Calculated properties

amorphous 3:2:1 indium-gallium-zinc oxide, O atom (bonded to 1 Ga and 2 Zn; 3.01 Å from the defect) at interstitial H (charge -1; as H on metal; nearest metals Zn at 1.6 Å, In at 1.9 Å, In at 2.8 Å, Ga at 3.1 Å and In at 3.4 Å)
functional: r²SCAN
remark: not checked against measurements; a learned potential made the glass; usually not the lowest form at this charge; includes a lasting rearrangement of the glass; without the cell's charged background, about 0.2 eV higher per unit of positive charge; with the core hole its sign may differ
initial-state O 1s core-level binding energy shift relative to the O average in the defect-free film: -0.20 eV
O 1s binding energy shift in the initial-state approximation, relative to the same atom without the defect: 0.07 eV

IrO2 (P4_2/mnm, no. 136), carbon interstitial migration, at rest C takes a site of O and pushes that atom out, in the fastest direction, along [001], under 1 bar each of CH4 and H2, as if the solution stayed dilute and no compound formed
functional: RPBE + harmonic transition-state theory on rescaled r2SCAN geometries and vibrations
remark: not checked against measurements
log₁₀ of the permeability Φ (atoms m⁻¹ s⁻¹) at 100 °C: -60.5
log₁₀ of the permeability Φ (atoms m⁻¹ s⁻¹) at 400 °C: -21.2
log₁₀ of the permeability Φ (atoms m⁻¹ s⁻¹) at 800 °C: -2.9